First-principles data

Calculations on cubic Ca$_3$MgO (#221) with PBEsol yield a density of states within about 0.2 eV of the Fermi level of 0.592 states/eV per atom.
Calculations on monoclinic LiCd$_2$GaSe$_3$S (#8) (50% unlike-species pairs, Cm ordering) with PBEsol yield an energy relative to the Cm order with 67% unlike pairs of 23.60 meV/atom.
Calculations on trigonal B$_2$S$_3$ (#152) with PBEsol yield an elastic Debye temperature of 410.4 K.
With MACE-MPA-0 (machine-learned potential), we obtain for In2AlSb3 (Cmcm) (remark: doubtful: it relaxed to a cell whose proportions differ from the given one's by over 8%) a volume of 26.8 Å³ per atom.
With PBEsol+DMFT, we obtain for orthorhombic HfVCr$_2$N$_2$ (#38) (fixed HfVMo$_2$N$_2$ cell) a largest lasting moment of a d shell in the paramagnet of 2.187 μB and a largest instantaneous moment of a d shell of 2.897 μB.
Calculations on Y3GaO6 (Cmc21) (-1% biaxial strain in the (001) plane) with HSE06 yield a mean electron effective mass of 0.46 electron masses.
Calculations on tetragonal Ag$_2$MnCl$_4$ (#82) with PBEsol+SOC yield a largest spin moment on one atom of 4.358 μB and a largest orbital moment on one atom, in size of 0.003 μB.
Calculations on hexagonal NbCo$_2$ (#194) (-4.5% biaxial strain in (10$\bar{1}$0), no Poisson relaxation) with PBEsol yield a mean distance to the nearest neighbour of 2.372 Å, a shortest distance from Nb to its first shell of neighbours of 2.626 Å and a longest distance from Nb to its first shell of neighbours of 2.864 Å.
Calculations on MgGeZnSe3 (P3m1) (at 1.5 GPa) with HSE06 yield a calculated smallest direct gap of 1.565 eV.
With PET-OMat-S (machine-learned potential), we obtain for orthorhombic Mn$_5$Pt (#65) a volume of 12.8 Å³ per atom.
With PBEsol, we obtain for cubic LiPt$_3$ (#221) a Poisson's ratio (Hill average) of 0.300, a longitudinal speed of sound in a polycrystal of 4.425 km/s, a transverse speed of sound in a polycrystal of 2.365 km/s and an elastic Debye temperature of 326.2 K.
Calculations on rhombohedral Sn$_7$S$_3$SeTe$_3$ (#160) with SevenNet-0 (machine-learned potential) yield a shear modulus (Hill average) of 12.47 GPa, a Young's modulus (Hill average) of 33.22 GPa, an elastic constant C11 of 60.62 GPa, an elastic constant C12 of 23.96 GPa, an elastic constant C13 of 26.26 GPa and an elastic constant C33 of 33.88 GPa.
With PET-MAD-S 1.6 (machine-learned potential), we obtain for tetragonal ScAg$_2$O$_4$ (#88) (under uniaxial strain of +1.5% in the [001] direction) an energy relative to the unstrained cell of 1.750 meV/atom and a uniaxial stress, positive in tension of 3.177 GPa.
With r2SCAN, we obtain for tetragonal RuCu$_3$Al$_5$ (#119) (under uniaxial strain of -2.4% in the [100] direction) a density of states within about 0.2 eV of the Fermi level of 0.444 states/eV per atom, an energy relative to the unstrained cell of 2.996 meV/atom and a uniaxial stress, positive in tension of -2.140 GPa.
With MVS, we obtain for ZrSi2 (Cmcm) (+0.75% uniaxial strain along [100]) (remark: doubtful: the k-mesh, or the interpolation on it, may be too coarse) a density of states within about 0.2 eV of the Fermi level of 0.227 states/eV per atom.
Calculations on Fe6Co (R-3m) (at 3 GPa) with r2SCAN yield a density of states within about 0.2 eV of the Fermi level of 0.561 states/eV per atom, a spin polarisation near the Fermi level of -55.82 %, a largest spin moment on one atom of 2.858 μB and an orbital moment of the most magnetic element of 0.042 μB.
Calculations on tetragonal YIn$_2$AlP$_4$ (#139) with PET-MAD-S 1.6 (machine-learned potential) yield an elastic constant C44 of 31.01 GPa, a Poisson's ratio (Hill average) of 0.293, a longitudinal speed of sound in a polycrystal of 5.498 km/s, a transverse speed of sound in a polycrystal of 2.976 km/s and an elastic Debye temperature of 360.9 K.
Calculations on rhombohedral Cu$_2$Cr$_3$TaS$_8$ (#166) with r2SCAN+rVV10 (remark: not the ground state) yield a calculated band gap of 0.00 eV.
With HISS, we obtain for monoclinic Nb$_4$Mo$_2$Si$_3$Ge (#8) (remark: doubtful: it includes the strain energy of another functional's geometry) an energy relative to the Amm2 order of 1.595 meV/atom.
With HSE06, we obtain for tetragonal LaAu$_4$Cd$_3$ (#123) (fixed LaAu$_4$Al$_3$ cell) a density of states within about 0.2 eV of the Fermi level of 0.453 states/eV per atom.
Calculations on Ta4Nb3W (P4/mmm) with r2SCAN yield a formation energy of -0.02 eV per atom.
With HSE06+D3, we obtain for CS2 (P42/mnm) (at 2 GPa) a calculated band gap of 3.36 eV.
With optB88-vdW, we obtain for Cs2AgAuCl6 (I4/mmm) a mean electron effective mass of 0.29 electron masses.
Calculations on trigonal HfTiVTe$_6$ (#156) (biaxial ε$_∥$ = -1.6%, (0001) plane) with LDA yield a net magnetic moment of 0.13 μB per atom.